Formula, System, Method, Remark, Result
the reaction Mo(CH3)Cl* → Mo(CH3)* + Cl* on Mo(110), -, optB88-vdW//rev-vdW-DF2, this method puts whole depositions too far uphill, reaction energy (each species adsorbed separately) 0.27 eV
non-crystalline SiO2 with 4.1 surface OH groups per square nanometer, "reaction O-[C4H12NSi]* + Ru(dmpd)2 → O-Ru(dmpd)* + [C4H12NSi]dmpd (Ru(dmpd)2 = bis(2,4-dimethylpentadienyl)ruthenium) at a full inhibitor layer of bis(dimethylamino)dimethylsilane (bound by SiMe2(NMe2)2 + H* → SiC4H12N* + C2H7N; 2.1 per nm²), 1.45 nm² supercell", optB88-vdW//r2SCAN+rVV10, not checked against measurements; one patch of a glass that a learned potential made; the slab has a lower form, reaction energy (from the separated reactants to the adsorbed products) 1.50 eV; reaction energy (from the separated reactants to the separated products) 2.41 eV
bare amorphous Al2O3, "reaction aniline → NHPh* + H* (by N-H scission), 1.11 nm² cell", HSE06-D3(BJ)//r2SCAN+rVV10, not checked against measurements; one patch of a glass that a learned potential made, reaction energy (from the separated reactants to the adsorbed products) -1.88 eV
CH3NH* → CH2NH* + H* on the Mo/N-terminated β-Mo2N(001) surface, -, RPBE//rev-vdW-DF2, not checked against measurements, reaction energy (each species adsorbed separately) -0.06 eV
reaction Ir(MeCp)* + O* → Ir(cyclo[C(CH2)CHCHCHCH])* + OH* on Ir(211), -, r2SCAN+rVV10//rev-vdW-DF2, this method puts whole depositions too far uphill, reaction energy (each species adsorbed separately) -0.79 eV
MoI* + H* → Mo* + HI* on an Si-terminated tetragonal-phase MoSi2(112) slab, -, RPBE//rev-vdW-DF2, this method puts whole depositions too far uphill, reaction energy (each species adsorbed separately) 2.55 eV
CH3CH(CH3)CHC(CH3)CH3(ads) → CH3C(CH3)CHC(CH3)CH3(ads) + H(ads) on the Ru(10-15) surface, -, optB88-vdW//rev-vdW-DF2, not checked against measurements, reaction energy (each species adsorbed separately) -0.60 eV
"NH2/NH-terminated amorphous Si3N4 (4.3 NH2/nm², 4.3 NH/nm²)", "reaction N-H* + PCl3 → N-PCl2* + HCl, 1.16 nm² supercell", optB88-vdW//r2SCAN+rVV10, not checked against measurements; its edge-sharing tetrahedra may be unusually reactive; one patch of a glass that a learned potential made; the slab has a lower form, reaction energy (from the separated reactants to the separated products) -0.76 eV
surface step Rh(CH2CHCH2)* + H* → Rh* + CH3CHCH2* on the Rh(211) surface, -, optB88-vdW//rev-vdW-DF2, this method puts whole depositions too far uphill, reaction energy (each species adsorbed separately) 0.26 eV
dissociation of SiCl3OC(CH3)(CHC(CH3)(O))* into acac* and SiCl3* on Si-terminated PtSi(011) (b < a < c setting), acac: acetylacetonate, rev-vdW-DF2, "not checked against measurements; a lower, chelated state may have been missed", reaction energy (each species adsorbed separately) -0.10 eV
CHOH* → HCO* + H* on the Si-terminated tetragonal WSi2(112) surface, -, r2SCAN+rVV10//rev-vdW-DF2, not checked against measurements; the surface itself rearranges, reaction energy (each species adsorbed separately) -0.69 eV
CH3C(CH3)C(CH3)CH3_ads → CH3C(CH2)C(CH3)CH3_ads + H_ads step on the Ru/Si-terminated surface of CsCl-type RuSi(110), -, optB88-vdW//rev-vdW-DF2, not checked against measurements, reaction energy (each species adsorbed separately) 0.23 eV